Simulation summary

* Ge2Pt7V (I4/mmm): r²SCAN d ln M/d ln V 1.34, bulk modulus B 210 GPa
* Ba3CrS5 (P63/mcm): r²SCAN d ln M/d ln V 0.23, bulk modulus B 45.6 GPa
* Ta4Co2N (Fd-3m): r²SCAN d ln M/d ln V 1.08, bulk modulus B 261 GPa
* Nb2V (I4/mmm): r²SCAN d ln M/d ln V 4.23, bulk modulus B 152 GPa
* GeMnTm (Pnma): r²SCAN (remark: 4f moments left out) d ln M/d ln V 0.57, bulk modulus B 86.7 GPa
* FeMg2Sc2 (I4/mmm): r²SCAN d ln M/d ln V 1.16, bulk modulus B 52.0 GPa
* Ca3La2Ir3O14 (C2/m): r²SCAN d ln M/d ln V 0.25, bulk modulus B 150 GPa
* SrMnCoP2 (I-4m2): r²SCAN d ln M/d ln V 1.45, bulk modulus B 63.7 GPa
* Fe7Ga (I4/mmm): r²SCAN d ln M/d ln V 0.69, bulk modulus B 165 GPa
* C36 Fe2Sc (P63/mmc): r²SCAN d ln M/d ln V 0.91, bulk modulus B 114 GPa
* BCrFe (Ima2): r²SCAN d ln M/d ln V 2.87, bulk modulus B 211 GPa
* MnRh3Zn2 (Cmmm): r²SCAN d ln M/d ln V 0.71, bulk modulus B 188 GPa
* Ti3VS8 (R-3m): r²SCAN+rVV10 d ln M/d ln V 0.45, bulk modulus B 31.4 GPa
* Cu3O14P4 (P21/c): r²SCAN d ln M/d ln V -2.91, bulk modulus B 35.0 GPa
* Ca4Co2NiC5 (C2/m): r²SCAN d ln M/d ln V 3.01, bulk modulus B 84.6 GPa
* Ti4FePd3 (P4/mmm): r²SCAN d ln M/d ln V 3.16, bulk modulus B 150 GPa
* AlMn (I41/amd): r²SCAN d ln M/d ln V 0.79, bulk modulus B 111 GPa
* CoRhSc2 (P4/mmm): r²SCAN d ln M/d ln V 2.10, bulk modulus B 123 GPa
* AlIn3Y12 (P4/mmm): r²SCAN d ln M/d ln V 0.87, bulk modulus B 49.0 GPa
* CoFeGe4 (I4/mcm): r²SCAN d ln M/d ln V 1.57, bulk modulus B 116 GPa
* ScFeRu4Ga2 (P4/mmm): r²SCAN d ln M/d ln V 0.94, bulk modulus B 208 GPa
* monoclinic Cr3Se4 (C2/m): r²SCAN d ln M/d ln V 0.36, bulk modulus B 69.6 GPa
* AlCoFeNi (F-43m): r²SCAN d ln M/d ln V 0.43, bulk modulus B 182 GPa
* Co2SbY5 (Fmmm): r²SCAN d ln M/d ln V 1.40, bulk modulus B 60.2 GPa
* Y8Mg (Fmmm): r²SCAN d ln M/d ln V 0.68, bulk modulus B 38.3 GPa
* CoNdSi (P4/nmm): r²SCAN (remark: 4f moments left out) d ln M/d ln V 0.46, bulk modulus B 63.2 GPa
* Co3Ir4Ru (P4/mmm): r²SCAN d ln M/d ln V 1.35, bulk modulus B 286 GPa
* FeMoNiRh (I-4m2): r²SCAN d ln M/d ln V 1.05, bulk modulus B 235 GPa
* CrMn2Rh (P4/mmm): r²SCAN d ln M/d ln V 0.58, bulk modulus B 134 GPa
* Co4MnZn2 (Cmmm): r²SCAN d ln M/d ln V 0.48, bulk modulus B 126 GPa
* Mn4NbPt (F-43m): r²SCAN d ln M/d ln V 1.80, bulk modulus B 102 GPa
* AlCMnY2 (P4/mmm): r²SCAN d ln M/d ln V 0.74, bulk modulus B 86.9 GPa